With PBEsol+DMFT, we obtain for Ni₂Mg [Pnma] (fixed MgPd₂ cell) a maximum long-time d-shell magnetic moment in the paramagnetic phase of 0.314 μB, a maximum short-time (τ = 0) d-shell moment of 0.982 μB and an effective mass enhancement of 2.351. Calculations on NiCo₂Rh [Pmm2] (biaxial ε∥ = +0.75%, (001) plane) with PBEsol+DMFT yield a maximum long-time d-shell magnetic moment in the paramagnetic phase of 0.932 μB, a maximum short-time (τ = 0) d-shell moment of 1.684 μB and an effective mass enhancement of 2.233. Calculations on InCoMn₂N [P4/mmm] (biaxial ε∥ = -1%, (001) plane) with PBEsol+DMFT yield a maximum long-time d-shell magnetic moment in the paramagnetic phase of 2.011 μB and a maximum short-time (τ = 0) d-shell moment of 2.666 μB. Calculations on Mo₂ZrHfS₄Se₄ [C2/m] with PBEsol+DMFT yield a maximum long-time d-shell magnetic moment in the paramagnetic phase of 0.124 μB, a maximum short-time (τ = 0) d-shell moment of 1.750 μB and an effective mass enhancement of 1.076. Calculations on Mn2C [Pnnm] (+1.6% uniaxial strain along [010]) with PBEsol+DMFT yield a maximum long-time d-shell magnetic moment in the paramagnetic phase of 1.067 μB, a maximum short-time (τ = 0) d-shell moment of 2.222 μB and an effective mass enhancement of 2.366. Calculations on Mn3Co4Al [Cmmm] (Cmmm order with 42% unlike pairs) with PBEsol+DMFT yield a maximum long-time d-shell magnetic moment in the paramagnetic phase of 3.245 μB and a maximum short-time (τ = 0) d-shell moment of 3.469 μB. Calculations on CrTlF₆ [R3̄] with PBEsol+DMFT yield a maximum long-time d-shell magnetic moment in the paramagnetic phase of 2.926 μB and a maximum short-time (τ = 0) d-shell moment of 3.018 μB. Calculations on InAu₂Co [Pmmm] with PBEsol+DMFT yield a maximum long-time d-shell magnetic moment in the paramagnetic phase of 0.699 μB, a maximum short-time (τ = 0) d-shell moment of 1.540 μB and an effective mass enhancement of 2.153. With PBEsol+DMFT, we obtain for Ti₄O₅ [I4/m] (biaxial ε∥ = -2%, (001) plane) a maximum long-time d-shell magnetic moment in the paramagnetic phase of 0.165 μB, a maximum short-time (τ = 0) d-shell moment of 1.434 μB and an effective mass enhancement of 1.345. Calculations on NiCr₄InSe₈ [F4̄3m] (ε = +2.25% along [001], all other strain components zero) with PBEsol+DMFT yield a maximum long-time d-shell magnetic moment in the paramagnetic phase of 3.276 μB and a maximum short-time (τ = 0) d-shell moment of 3.486 μB. With PBEsol+DMFT, we obtain for Ru₂SrBaO₆ [P6₃/mmc] (pressure: 2 GPa) a maximum long-time d-shell magnetic moment in the paramagnetic phase of 0.684 μB, a maximum short-time (τ = 0) d-shell moment of 1.655 μB and an effective mass enhancement of 1.768. With PBEsol+DMFT, we obtain for GaCr₃C₂ [P6₃/mmc] (ε = +1% along [112̄0], all other strain components zero) a maximum long-time d-shell magnetic moment in the paramagnetic phase of 0.560 μB, a maximum short-time (τ = 0) d-shell moment of 1.989 μB and an effective mass enhancement of 1.487. With PBEsol+DMFT, we obtain for Fe4IrCoGe2 [P-4m2] a maximum long-time d-shell magnetic moment in the paramagnetic phase of 2.497 μB and a maximum short-time (τ = 0) d-shell moment of 2.712 μB. Calculations on PbNb₂ [I4/mmm] with PBEsol+DMFT yield a maximum long-time d-shell magnetic moment in the paramagnetic phase of 0.082 μB, a maximum short-time (τ = 0) d-shell moment of 1.754 μB and an effective mass enhancement of 1.124. With PBEsol+DMFT, we obtain for MgTiGa2 [P4/mmm] a maximum long-time d-shell magnetic moment in the paramagnetic phase of 0.237 μB, a maximum short-time (τ = 0) d-shell moment of 1.692 μB and an effective mass enhancement of 1.271. With PBEsol+DMFT, we obtain for MnHf₆As₂ [P6̄2m] a maximum long-time d-shell magnetic moment in the paramagnetic phase of 0.753 μB, a maximum short-time (τ = 0) d-shell moment of 2.077 μB and an effective mass enhancement of 1.229. Calculations on Nd2Ru2Al [Immm] (at 5 GPa) with PBEsol+DMFT yield a maximum long-time d-shell magnetic moment in the paramagnetic phase of 0.047 μB, a maximum short-time (τ = 0) d-shell moment of 1.460 μB and an effective mass enhancement of 1.087. Calculations on VGaMn₃Se₈ [R3m] (biaxial ε∥ = +0.5%, (0001) plane) with PBEsol+DMFT yield a maximum long-time d-shell magnetic moment in the paramagnetic phase of 2.429 μB and a maximum short-time (τ = 0) d-shell moment of 2.856 μB. Calculations on Ga₂Mo₂C [P6₃/mmc] (-1.6% axial strain in the [0001] direction) with PBEsol+DMFT yield a maximum long-time d-shell magnetic moment in the paramagnetic phase of 0.064 μB, a maximum short-time (τ = 0) d-shell moment of 1.738 μB and an effective mass enhancement of 1.087. Calculations on Al₄Mg₄Cr₃ [Cm] (fixed Cr₃Al₄In₄ cell) with PBEsol+DMFT yield a maximum long-time d-shell magnetic moment in the paramagnetic phase of 3.883 μB and a maximum short-time (τ = 0) d-shell moment of 4.031 μB. Calculations on RhZnSi₂ [P4/nmm] with PBEsol+DMFT yield a maximum long-time d-shell magnetic moment in the paramagnetic phase of 0.042 μB, a maximum short-time (τ = 0) d-shell moment of 1.114 μB and an effective mass enhancement of 1.024. Calculations on CoIr₄ [R3̄m] with PBEsol+DMFT yield a maximum long-time d-shell magnetic moment in the paramagnetic phase of 0.825 μB, a maximum short-time (τ = 0) d-shell moment of 1.676 μB and an effective mass enhancement of 1.530. Calculations on C20H14MnO10 [P-1] with PBEsol+DMFT yield a maximum long-time d-shell magnetic moment in the paramagnetic phase of 4.842 μB and a maximum short-time (τ = 0) d-shell moment of 4.857 μB. With PBEsol+DMFT, we obtain for Ti4SnC2Se [P-6m2] (at 5 GPa) a maximum long-time d-shell magnetic moment in the paramagnetic phase of 0.061 μB, a maximum short-time (τ = 0) d-shell moment of 1.575 μB and an effective mass enhancement of 1.113.